TiHf3CN3 (R3m, no. 160)
functional: PET-OMAD-S (machine-learned potential)
E_form: -1.72 eV atom⁻¹

CuInTe2 (I-42d)
functional: optB86b-vdW
remark: doubtful: it includes the strain energy of another functional's geometry
E_form: -0.21 eV atom⁻¹
experiment: formation enthalpy = -107.1 kJ/mol

Th3B2C3 (P2/m, no. 10)
functional: r2SCAN meta-GGA
remark: doubtful: it includes the strain energy of another functional's geometry
E_form: -0.57 eV atom⁻¹

NbTaC2 (C2/m, no. 12)
functional: WC
remark: doubtful: it includes the strain energy of another functional's geometry
E_form: -0.71 eV atom⁻¹

PtNiSi2 (Pmn21)
functional: DFT (PBEsol)
E_form: -0.65 eV atom⁻¹

MoWTe4 (Pmma, no. 51), 2D sheet, number of layers: 1
functional: DFT-LDA
remark: doubtful: it includes the strain energy of another functional's geometry
E_form: -0.14 eV atom⁻¹

La2Li2Si2Ge (Cmc21, no. 36)
functional: LAK
E_form: -0.65 eV atom⁻¹

CuSnO2 (P4mm, no. 99)
functional: PBE+D3
remark: doubtful: it includes the strain energy of another functional's geometry
E_form: -0.75 eV atom⁻¹

Ni2Pd3PtSi3 (Amm2, no. 38)
functional: MACE-MPA-0 (machine-learned potential)
E_form: -0.65 eV atom⁻¹

Na3As2PH18 (P-3m1, no. 164)
functional: PET-OMat-S (machine-learned potential)
E_form: 0.19 eV atom⁻¹

Nb2Ta2P3N (C2, no. 5)
functional: PET-MAD-S 1.6 (machine-learned potential)
E_form: -0.91 eV atom⁻¹

Sc4O3SeS2 (C2, no. 5)
functional: DFT-LDA
remark: doubtful: it includes the strain energy of another functional's geometry
E_form: -2.69 eV atom⁻¹